According to r²SCAN, neutral N in an interstitial position (Nᵢ) in LaPd₄P₂ (space group #136) (supercell size: 28 atoms) has a density of states within about 0.4 eV of the Fermi level of 0.511 states/eV per atom.
According to HSE, TaNb₂Co₉ (space group #166) has a density of states within about 0.4 eV of the Fermi level of 0.429 states/eV per atom.